Calculated properties

* GeSn3 (space group C2/m), at 2 GPa: r²SCAN volume per atom 31 Å³ per atom